Simulation summary

DFT (r2SCAN) gives monoclinic K₄RuIrO₆ [C2] a magnetization M of 0.25 μB/atom.
DFT (LDA) gives hexagonal ZrTaAlC [P-6m2] a DOS near EF (about ±0.4 eV) of 0.334 states/eV per atom.